Computed values

According to r2SCAN ΔSCF on r2SCAN+rVV10 geometries, a surface Mo atom (bonded to 10 Mo, and to O and C of the adsorbate; 0.1 Å above the adsorbate-free surface's top heavy atom; one of 3 alike) beside reacted tricarbonyl(2,3-dimethylbutadiene)ruthenium (split into C8H10O2Ru (on Mo) and CO (on Mo)) on clean Mo(110) surface (coverage 0.89 per nm²) (remark: its lab check passed, but had no case like this; other products may be lower) has a core-level Mo 3d5/2 binding energy (from the Fermi level, calibrated to one measured line) of 228.02 eV, a core-level Mo 3d5/2 binding-energy shift (relative to the substrate's own line) of 0.13 eV, an initial-state part of the Mo 3d5/2 shift (relative to the substrate's own line) of 0.24 eV and a final-state (screening) part of the Mo 3d5/2 shift (relative to the substrate's own line) of -0.11 eV.